Calculated properties

Task: estimate the rev-vdW-DF2 result for Ir(acac)3 adsorbed on Al-precovered Ir(211) (4.4 Al/nm²) (1.82 nm² cell, acac: acetylacetonate).
Answer: shortest C-Ir distance (adsorbate C, surface Ir) 2.10 Å, shortest C-Al distance (adsorbate C, surface Al) 2.51 Å, shortest O-Al distance (adsorbate O, surface Al) 1.84 Å, shortest O-Ir distance (adsorbate O, surface Ir) 2.33 Å, largest C-C bond length inside the adsorbate 1.53 Å and largest Ir-O bond length inside the adsorbate 2.09 Å